DFT results

- baddeleyite-type HfO₂, S_O defect, on the O site with 3 Hf neighbours at a mean 2.08 Å, net spin 1 μB at charge +5 and 0 μB at charge +4: DFT-HSE06 (remark: it has rearranged away from the named sites; one charge is never the lowest (negative U); the same atoms are lower as another defect; an unsure charge correction; such values missed their lab check) relaxation energy (charge +5, from the geometry of charge +4) 1.18 eV, Huang Rhys factor (charge +5, from the geometry of charge +4) 30, effective phonon energy (charge +5, along the +5/+4 configuration coordinate) 34 meV, relaxation energy (charge +4, from the geometry of charge +5) 1.36 eV, Huang Rhys factor (charge +4, from the geometry of charge +5) 49, effective phonon energy (charge +4, along the +5/+4 configuration coordinate) 24 meV